At the PBE0-D3(BJ) on r²SCAN+rVV10 geometries level, the reaction Si-H + H2S → Si-SH + H2 of one molecule with one Si-H bond in hydrogenated amorphous silicon, with 10% H (modelled as H12Si108) (at one 1.5 Å bond picked for a low transition state, with the attacked Si bonded to 1 H and 3 Si, and the leaving H to 1 Si) (remark: the same calculation in r2SCAN+rVV10 missed its lab check on reaction energies; a learned potential made the glass; some cells of the glass have a lower form) shows a reaction energy (from the free gas and the empty glass, with the by-product removed to the gas, negative if favourable) of -0.36 eV.